Computed values

[PET-OMat-S (machine-learned potential)] Au3PdIn (P3m1): C11 = 111.9 GPa, C12 = 94.18 GPa, C13 = 84.62 GPa, C33 = 146.0 GPa, C44 = -0.63 GPa, Γ-point frequency of the computational cell's topmost phonon branch = 157.4 cm^-1